Within r²SCAN, CsSr2BiO5 (space group No. 71) is found to have an absorption edge at α = 10 μm⁻¹ of 2.816 eV, an optical reflectivity at a wavelength of 589 nm of 13.97 %, a RI at 589 nm of 2.193, a k (589 nm) of 0.021, a RI at 193 nm of 2.141 and a k (193 nm) of 0.461. La2OSe2 (space group No. 63) was studied in HSE, where its absorption edge at α = 10 μm⁻¹ equals 3.014 eV, its optical reflectivity at a wavelength of 589 nm equals 23.67 %, its RI at 589 nm equals 2.895, its k (589 nm) equals 0.003, its RI at 193 nm equals 2.361 and its k (193 nm) equals 1.911.